The reaction PH3(g) → PH2* + H* (dissociative adsorption; PH2 goes to the N atom and H to the In atom) at two bonded surface atoms (bare In and bare N) on unpassivated clean InN(10$\bar{1}$0) surface (lateral cell area of 1.61 nm²) was studied in r2SCAN+rVV10, where its zero-point correction to the activation barrier (from the adsorbed state) equals -0.09 eV, its zero-point correction to the transition-state energy (relative to the separated reactants) equals 0.02 eV, its zero-point correction to the adsorption energy before reaction equals 0.12 eV and its zero-point correction to the reaction energy (from the separated reactants to the product) equals 0.05 eV.
Within r2SCAN+rVV10, the reaction O-Ti(C5Me5)(OMe)2* + O3 → O-Ti(OMe)2(C5Me5O3)* (oxidant's insertion; following O-H* + Ti(C5Me5)(OMe)3 → O-Ti(C5Me5)(OMe)2* + MeOH; the grafted Ti is bonded to one O of the surface) on α-cristobalite SiO$_2$(101) terminated by 4.9 non-geminal single silanol groups per nm² (lateral cell area of 1.63 nm²) is found to have a zero-point correction to the activation barrier (from the adsorbed state) of -0.04 eV, a zero-point correction to the transition-state energy (relative to the separated reactants) of 0.01 eV, a zero-point correction to the adsorption energy before reaction of 0.05 eV and a zero-point correction to the reaction energy (from the separated reactants to the product) of 0.13 eV.
The reaction O-H* + WF6 → O-WF5* + HF (first ligand exchange) on OH/H$_2$O-terminated GaN(0001) in a 3:1 ratio over all outermost Ga atoms (lateral cell area of 1.05 nm²) was studied in r2SCAN+rVV10 (remark: other bonds change too; the polar slab has an unscreened field), where its zero-point correction to the activation barrier (from the adsorbed state) equals -0.11 eV, its zero-point correction to the transition-state energy (relative to the separated reactants) equals -0.03 eV, its zero-point correction to the adsorption energy before reaction equals 0.08 eV and its zero-point correction to the reaction energy (from the separated reactants to the separated products) equals -0.09 eV.
The reaction CH3* + H* → CH4(g) (recombinative desorption) at the two atoms of one dimer (Ge-CH3 and Ge-H) on otherwise Cl-covered Ge(001)-2×1 (2.56 nm² cell) was studied in r2SCAN+rVV10, where its zero-point correction to the activation barrier (from the start of the path) equals -0.11 eV and its zero-point correction to the reaction energy (to the separated products) equals 0.01 eV.
Within r2SCAN+rVV10, the reaction Si-H* + GaMe3 → Si-Me* + GaHMe2 (ligand's swap with surface hydrogen) on H/Si(100)-(2×1) with one H at each end of every dimer (lateral cell size 1.18 nm²) is found to have a zero-point correction to the activation barrier (from the adsorbed state) of 0.04 eV, a zero-point correction to the transition-state energy (relative to the separated reactants) of 0.06 eV, a zero-point correction to the adsorption energy before reaction of 0.02 eV and a zero-point correction to the reaction energy (from the separated reactants to the separated products) of 0.00 eV.
The reaction O-GaCl2* + H2O → O-GaCl(OH)* + HCl (co-reactant's ligand exchange; following O-H* + GaCl3 → O-GaCl2* + HCl; the grafted Ga is bonded to one O and two OH of the surface) on hydroxylated β-Ga2O3(010), with 5.8 terminal OH and 5.8 bridging OH per nm² (1.37 nm² cell) was studied in r2SCAN+rVV10 (remark: the saddle may be that of another motion), where its zero-point correction to the activation barrier (from the adsorbed state) equals -0.04 eV and its zero-point correction to the transition-state energy (relative to the separated reactants) equals 0.09 eV.
The etch step (*N)SiF3 + HF(g) + HF(g) → *NH + HF(g) + SiF4(g) (HF breaking the last Si-N back bond, with a second HF as the proton's relay; once the site has reacted with 2 HF; the site also has a dative bond) on β-Si$_3$N$_4$(0001) passivated by 6.0 NH$_2$ and 6.0 NH per nm² (A = 1.50 nm² per surface cell) was studied in r2SCAN+rVV10 (remark: other bonds change too; the reference surface relaxed to a lower form; the saddle covers only a later part of the step), where its zero-point correction to the activation barrier (from the adsorbed state) equals -0.04 eV.
The reaction BCl* → B* + Cl* (decomposition of an adsorbed fragment; the group's Cl moves to a surface Ge atom that is bonded to its site) bridging neighbouring atoms of two dimers in one row (Si and Si) on otherwise clean Si$_{0.5}$Ge$_{0.5}$(001)-2×1 with its in-plane lattice constant fixed to that of Si (strain −2.0%) (lateral cell area of 2.36 nm²) was studied in r2SCAN+rVV10 (remark: one random arrangement of the alloy; the reference surface relaxed to a lower form), where its zero-point correction to the activation barrier equals -0.03 eV.